Computed values

compound; space group; system; theory; energy relative to the unstrained cell [meV/atom]; mean in-plane stress, positive in tension [GPa]
AlIn2As3; Cc, No. 9; -2% biaxial strain in the (010) plane; PET-OMAD-S (machine-learned potential); 7.134; -2.194